Simulation summary

Ir(111) whose terrace holds 8.8 O atoms per nm², etch step *IrO + *O → IrO2(g) (the Ir is an adatom, and takes O from the terrace), 1.02 nm² cell by r2SCAN+rVV10 (remark: not checked against measurements; a higher saddle may lie on the way) → activation barrier 0.36 eV
bare GaN(10-10), reaction HfCl4 → HfCl3* + Cl* (dissociative adsorption), 0.99 nm² cell by rev-vdW-DF2//r2SCAN+rVV10 (remark: r2SCAN+rVV10 missed its lab check on barriers) → activation barrier (from the adsorbed state) 0.28 eV, transition-state energy (relative to the separated reactants) -3.14 eV, reverse barrier 0.03 eV
otherwise H-saturated Si(110), reaction Al(CH3)3(g) → Al(CH3)2* + CH3* (dissociative adsorption) at two bonded surface atoms (bare Si and bare Si), 1.25 nm² cell by RPBE//r2SCAN+rVV10 (remark: r2SCAN+rVV10 missed its lab check on barriers; a barrierless path may exist; the saddle may be that of another motion) → activation barrier (from the adsorbed state) 0.05 eV, transition-state energy (relative to the separated reactants) 0.02 eV, reverse barrier 1.64 eV
H-covered Si(001)-2×1, with its top two layers of Ge, reaction H* + H* → H2(g) (recombinative desorption) with one atom from each of two neighbouring top atoms that aren't dimerised (GeH-H and GeH-H), 2.36 nm² cell by RPBE//r2SCAN+rVV10 (remark: r2SCAN+rVV10 missed its lab check on barriers; a lower path may exist) → activation barrier 1.82 eV, reverse barrier (from the adsorbed products) 2.14 eV
bare TiN(100), reaction HfCp2Cl2 → C10H9Cl2Hf* + H* (by C-H scission, with the H going to the surface's N; HfCp2Cl2 = dichlorobis(cyclopentadienyl)hafnium), 1.16 nm² cell by r2SCAN+rVV10 (remark: this method missed its lab check on barriers) → activation barrier (from the adsorbed state) 0.84 eV, transition-state energy (relative to the separated reactants) -0.49 eV
pristine W(110) surface, reaction Ti(NMe2)4 → Ti(NMe2)3* + NMe2* (dissociative adsorption), 1.13 nm² cell by RPBE//r2SCAN+rVV10 (remark: r2SCAN+rVV10 missed its lab check on barriers) → activation barrier (from the adsorbed state) 0.52 eV, transition-state energy (relative to the separated reactants) 0.42 eV, reverse barrier 0.26 eV
otherwise clean GaAs(110), reaction CH3* + H* → CH4(g) (recombinative desorption) at two top atoms that surface each other across a trough (Ga-CH3 and As-H), 1.35 nm² cell by RPBE//r2SCAN+rVV10 (remark: r2SCAN+rVV10 missed its lab check on barriers) → activation barrier 1.17 eV, reverse barrier (from the adsorbed products) 2.11 eV
AlN(10-10) surface terminated by one NH2 per top-layer Al and one H per top-layer N, reaction N-H* + Hf(NMe2)4 → N-Hf(NMe2)3* + HNMe2 (first ligand exchange), 0.93 nm² cell by rev-vdW-DF2//r2SCAN+rVV10 (remark: r2SCAN+rVV10 missed its lab check on barriers; a higher saddle may lie on the way; crowded by its periodic images) → activation barrier (from the adsorbed state) 0.79 eV, transition-state energy (relative to the separated reactants) -0.03 eV, reverse barrier (from the adsorbed products) 0.81 eV, overall barrier (largest rise from any state to a later one, desorption included) 0.79 eV
six-coordinate site of α-AlF3(01-12), ligand transfer F* + Si(CH3)4 → CH3* + SiF(CH3)3, which hands CH3 to a top Al atom (originally bonded to 6 F), 1.92 nm² cell by rev-vdW-DF2//r2SCAN+rVV10 (remark: r2SCAN+rVV10 missed its lab check on barriers; a lower path may exist) → activation barrier (from the adsorbed state) 2.23 eV, transition-state energy (relative to the separated reactants) 1.49 eV, reverse barrier (from the adsorbed products) 1.11 eV
a-SiO2 (4.1 OH/nm²), etch step (*O)3SiF + Cl2(g) → (*O)2SiClF + *OCl (Cl2 breaking the Si-O back bond), at the Si that starts bonded to F at 1.58, O at 1.60, O at 1.61 and O at 1.63 Å, whose 1.63 Å bond breaks, 1.45 nm² cell by HSE06-D3(BJ)//r2SCAN+rVV10 (remark: r2SCAN+rVV10 missed its lab check on barriers; a lower path may exist; one patch of a glass that a learned potential made; one site of one small amorphous model; the reference surface relaxed to a lower form; the surface is metastable, as it has a lower form) → activation barrier (from the adsorbed state) 3.49 eV, transition-state energy (relative to the separated reactants) 3.04 eV, reverse barrier 2.41 eV, overall barrier (largest rise from any state to a later one) 3.49 eV
amorphous HfO2 with 6.7 OH per nm², reaction C6H13S* + H2O → HexSH + OH* at a full inhibitor layer of hexanethiol (bound by HexSH + OH* → C6H13S* + H2O; 4.2 per nm²), 1.19 nm² cell by optB88-vdW//r2SCAN+rVV10 (remark: r2SCAN+rVV10 missed its lab check on layers' densities and losses; one patch of a glass that a learned potential made) → activation barrier (from the adsorbed state) 0.98 eV, transition-state energy (relative to the separated reactants) 0.31 eV, reaction energy (from the separated reactants to the adsorbed products) 0.26 eV, reaction energy (from the separated reactants to the separated products) 0.67 eV, desorption energy of the gaseous product 0.41 eV
H-saturated 4H-SiC(11-20), reaction H* + H* → H2(g) (recombinative desorption) at two bonded surface atoms (Si-H and C-H), 1.07 nm² cell by rev-vdW-DF2//r2SCAN+rVV10 (remark: r2SCAN+rVV10 missed its lab check on barriers) → activation barrier 3.37 eV, reverse barrier (from the adsorbed products) 0.60 eV
a-Al2O3 (7.2 OH/nm²), reaction O-H* + SnCl4 → O-SnCl3* + HCl, 1.11 nm² cell by ωB97M-V//r2SCAN+rVV10 (remark: r2SCAN+rVV10 missed its lab check on barriers; one patch of a glass that a learned potential made; other bonds change too; the products lie above the transition state; the slab has a lower form) → activation barrier (from the adsorbed state) 0.68 eV, transition-state energy (relative to the separated reactants) -0.96 eV
β-Si3N4(0001) with 6.0 OH/nm² and 6.0 NH/nm², reaction OH* + BuSH → SBu* + H2O (BuSH = butanethiol), 1.50 nm² cell by ωB97M-V//r2SCAN+rVV10 (remark: r2SCAN+rVV10 missed its lab check on barriers; the slab has a lower form) → activation barrier (from the adsorbed state) 2.63 eV, transition-state energy (relative to the separated reactants) 1.98 eV
H-passivated Ge(001)-(2×1), reaction GaCl3(g) + H* → GaCl2* + HCl(g) (exchange with a surface group; the two bonds swap partners) at a surface Ge atom, 2.56 nm² cell by HSE06-D3(BJ)//r2SCAN+rVV10 (remark: not checked against measurements; a lower path may exist) → activation barrier (from the adsorbed state) 1.17 eV, transition-state energy (relative to the separated reactants) 0.20 eV, reverse barrier (from the adsorbed products) 0.81 eV, overall barrier (largest rise from any state to a later one, desorption included) 1.17 eV
bare Mo(110), reaction butanal → C4H7O* + H* (by C-H scission), 1.12 nm² cell by RPBE//r2SCAN+rVV10 (remark: r2SCAN+rVV10 missed its lab check on barriers) → activation barrier (from the adsorbed state) 0.35 eV, transition-state energy (relative to the separated reactants) -0.65 eV